Calculated properties

W by PBEsol (remark: not checked against measurements) → resistivity–mean free path product, constant-λ approximation 7.87 ×10⁻¹⁶ Ω m²
Al₃Nb in I4/mmm, #139, aluminum–niobium divacancy, Strukturbericht D0_22 by RPBE (remark: the same calculation in r2SCAN missed its lab check on diffusion in compounds; a lower path may exist) → activation energy for migration within the ab plane 2.48 eV, E_a for diffusion in the a–b plane, formation energy included, stoichiometric material at 300 °C 5.62 eV, migration barrier along c 3.32 eV, E_a of diffusion along [001], formation energy included, stoichiometric material at 300 °C 6.46 eV, migration energy along c, referenced to the lowest-energy metastable state on the migration path 3.07 eV
pristine Ru(0001), RuO4 adsorbed on a full inhibitor layer of hexanethiol (bound by HexSH → C6H13S* + ½ H2; 5.7 per nm²), less one molecule per cell,, simulation cell cross-section 1.57 nm² by transition-state theory on rev-vdW-DF2//r2SCAN+rVV10 (remark: not checked against measurements; with estimated vibrations) → Arrhenius E_a for molecular desorption at 250 °C 3.61 eV, log10 of the rate coefficient for molecular desorption in s⁻¹ at 150 °C -25.2, log10 of the rate coefficient for molecular desorption in s⁻¹ at 250 °C -17.0, log10 of the rate coefficient for molecular desorption in s⁻¹ at 350 °C -11.5
charge-compensated Gd/Ce co-doped polar orthorhombic Hf₀.₅Zr₀.₅O₂ (Pca2_1) with Gd on 6.25% and Ce on 3.12% of cation sites and vacancies on 1.56% of O sites, zero external stress, random alloy modelled by one Zr₁₅Hf₁₄Gd₂CeO₆₃ SQS by r2SCAN+rVV10 (remark: not checked against measurements) → a-axis length 5.274 Å, unit-cell dimension along the b axis 5.074 Å, unit-cell parameter c 5.109 Å
wurtzite GaN with Mg on 4.17% of the cation sites and Nb on 2.08% of the cation sites, stress-free, one quasi-random Ga45Mg2NbN48 cell by HSE06 (remark: not checked against measurements) → a-axis length 3.198 Å, unit-cell parameter c 5.186 Å
bare TiN(100), I atom (bonded to Hf, and to Ti of the surface; one of 4 alike) of intact adsorbed HfI4, coverage 0.86 per nm² by r2SCAN on r2SCAN+rVV10 geometries → I Bader charge (ground state) -0.59 e, Bader charge on core-ionised I, counting the hole's positive charge -0.04 e, gain in QTAIM electron population of the adsorbate due to the core hole (exaggerates the charge transfer) 0.69
the reaction CH3OH* → CH2OH* + H* on Mo(110) by RPBE//rev-vdW-DF2 (remark: not checked against measurements) → reaction energy relative to isolated adsorbed species, without coadsorbate interactions -0.26 eV
lone fluorine adatom on the graphene surface by transition-state theory on PBEsol with r2SCAN+rVV10's prefactor (remark: the same calculation in r2SCAN+rVV10 missed its lab check on barriers) → hop frequency per pathway in the easiest direction at 25 °C 1e+07 s⁻¹, hop frequency per pathway in the easiest direction at 100 °C 2.2e+08 s⁻¹, hop frequency per pathway in the easiest direction at 250 °C 7.4e+09 s⁻¹, hop frequency per pathway in the easiest direction at 400 °C 5.2e+10 s⁻¹
amorphous In-Zn-O with In:Zn = 2:1, Zn atom (bonded to 4 O; 3.12 Å from the defect) at an O vacancy holding two H (charge 0; as two H on metals; the missing O was bonded to 2 In and 2 Zn; nearest metals In at 2.1 Å, Zn at 2.2 Å, Zn at 2.3 Å, In at 2.3 Å and Zn at 3.3 Å) by r²SCAN (remark: not checked against measurements; a learned potential made the glass; with the core hole its sign may differ) → initial-state Zn 1s core-level shift (CLS) from the mean Zn binding energy in the defect-free film 0.16 eV, Zn 1s BE shift (initial state only, same atom, defective minus pristine) -0.15 eV
free-standing ZrO₂ slab (parent phase: monoclinic P21/c, orientation: (1̄11), cation layers: 8), adsorbate density 4 H₂O/44 Å² on each face by PBEsol on r2SCAN+rVV10 geometries (remark: not checked against measurements) → energy measured from the monoclinic (P21/c) bulk and a reservoir of free H₂O at 0 K -86.9 meV per cation
a shorted capacitor of polar (Pca21) Hf0.5Zr0.5O2 (001) between Mo(110) electrodes, 8 cation planes thick, ordered alloy, bcc Mo strained to fit the film, abrupt single-domain model, polarization counted from cubic fluorite, with Ta in place of all the outermost cations and 1/2 O added for each outermost cation at its top interface, polarized toward the top interface by RPBE on r2SCAN+rVV10 geometries (remark: the same calculation in HSE06 missed its lab check) → electron Schottky barrier height with polarization pointing away from the interface 1.45 eV, n-type Schottky barrier with polarisation pointing towards the interface 1.07 eV, hole barrier height for polarization directed away from the interface 2.70 eV, depth of the valence-band maximum below the electrode Fermi level (P toward the interface) 3.09 eV
an isolated pair of neutral Cl and Te atoms, lowest electronic state found, relative to the separate atoms by scalar-relativistic LDA (remark: not checked against measurements) → interaction energy at a separation of 0.25 Å 9200.5 eV, interaction energy at a separation of 0.3 Å 6134.2 eV, interaction energy at a separation of 0.35 Å 4152.0 eV, interaction energy at a separation of 0.4 Å 2912.8 eV, interaction energy at a separation of 0.45 Å 2115.3 eV, interaction energy at a separation of 0.5 Å 1584.0 eV
quartz (SiO₂) in P3₂21, #154, Si-site Ga (GaSi), charge 0, spin 1/2, about C1 symmetry, nucleus: O with 1 Si at 1.60 Å and 1 Ga at 1.77 Å, 2.79 Å from the atom with the most spin by DD-PBE0 on HSE06 geometries (remark: HSE06, which gave the structure, may spread the hole too far) → isotropic ¹⁷O hyperfine constant A_iso -7.53 MHz, uniaxial hyperfine constant b of the oxygen-17 nucleus (A∥ = a + 2b) -3.71 MHz, ¹⁷O NQCC -5.14 MHz, integrated spin magnetization in the atom's Voronoi volume 0.018 electrons
V_N–In_B pair in isolated 1L h-BN by HSE06 (remark: such sites, shapes and spins missed their lab check) → N_↑ − N_↓ (q = +1) 0.0 Bohr magnetons, nearest-neighbour In–N distance in charge state +1 1.98 Å, net Bader charge of In in the +1 charge state 1.09 e, N_↑ − N_↓ (q = 0) 1 Bohr magnetons, nearest-neighbour In–N distance in charge state 0 2.07 Å, net Bader charge of In in the 0 charge state 1.00 e
the gas-phase reaction Mo(NtBu)2(OiPr)2 → Mo(NtBu)2(OH)(OiPr) + propene by PBE0-D3(BJ) (remark: not checked against measurements) → ΔH‡ (298 K), one step 235.9 kJ mol⁻¹, entropy change from reactants to transition state at 298 K and 1 bar, one step 10 J/(mol K)
alpha-quartz GeO₂ in P3₁21, #152, Ge-site P (PGe), charge +1, atom: Ge with 4 O at 1.73 to 1.82 Å, 3.1 Å from the defect by r²SCAN → net Bader charge on Ge in the ground state 2.54 e, defect-induced change in the Bader charge on germanium 0.02 e
AlN in P6₃mc, #186, Te substituting for N at a prismatic stacking fault (PSF) on (112̄0), fault vector 1/2[11̄01], defect charge q = +1 by HSE06 on r2SCAN geometries (remark: not checked against measurements) → E_seg at the site nearest the fault plane, negative for binding -1.126 eV
hafnium ad-atom on a single freestanding sheet of 2H-phase WSe₂ by dielectric-dependent range-separated hybrid r2SCAN (remark: such values missed their lab check) → charge-state transition level (2+/+) referenced to the VBM -0.17 eV, charge-state transition level (2+/+) under the CBM 2.75 eV, Fermi-level position of the +2/+1 charge-state transition, with the vacuum level as zero -5.94 eV
As-substituted 4H-SiC (P63mc, 2.78% of Si atoms replaced, dopant density 1.3×10²¹ cm⁻³), r2SCAN cell dimensions of the dopant-free crystal, periodic neutral dopants, k site 4-fold coordinated by C, local point group 3m, spin-orbit effects excluded by TASK on r2SCAN geometries (remark: not checked against measurements; another form is close in energy, and other methods may prefer it) → E_F − E_C (undoped host with the same number of electrons in jellium) 0.433 eV
thermal ALD of TiAl on Al-terminated γ-TiAl(110) from Ti(CH3CH(CH3)O)4, then AlH3(N(CH3)3), doses: 10 Pa for 2 s then 100 Pa for 10 s, with 5 s purges by a mean-field microkinetic model on optB88-vdW//rev-vdW-DF2 (worse than guessing on published processes) (remark: this model missed its lab check; the model has no sink for the precursor's carbon, so any that stays limits growth; saturation is unsure, as dense layers rebuild the surface; no growth of TiAl, with solid Al2O3 favoured; that may be false, as this functional puts deposition too far uphill; the co-reactant alone keeps depositing its own metal; not yet steady) → net per-cycle Al growth at 200 °C 0.19 atoms/nm², net per-cycle Ti growth at 200 °C 0.00 atoms/nm²
gas-phase protolysis Mo(CH2CHCH2)Cp(CO)2 + HCOOH → Mo(HCOO)Cp(CO)2 + CH3CHCH2 by PBE0-D3(BJ)//ωB97X-D3(BJ) (remark: the same calculation in ωB97M-V missed its lab check on activation energies; a lower saddle may exist) → activation enthalpy at 298 K relative to the separated reactants on the singlet surface 113.8 kJ mol⁻¹
wurtzite GaN with Ti on 18.8% of the cation sites and compensating vacancies on 6.25% of the cation sites, stress-free, one quasi-random Ga36Ti9N48 cell by PBEsol (remark: not checked against measurements) → piezoelectrically stiffened longitudinal sound velocity along the c axis 7.30 km/s
a-SiBCN (8 at.% H, Si₂₈B₂₄N₅₄C₈H₁₀ supercell), one He atom, lowest-energy site in one cell, centered 3.03 Å from the nearest atom of the pristine glass, shortest contact He–H 3.03 Å by PBE0-D3(BJ) on r2SCAN+rVV10 geometries (remark: not checked against measurements; the glass is a bond-switching model) → solution energy E_sol (gas-phase reference, negative = bound) -0.05 eV
gas-phase dissociative ionization e⁻ + Ni(CO)2(py) → Ni(CO)2⁺ + pyridine + 2 e⁻, py: pyridine by B2GP-PLYP-D3(BJ)//ωB97X-D3(BJ) (remark: not checked against measurements; the double hybrid and the other functionals disagree) → thermochemical threshold E_th(0 K) 10.44 eV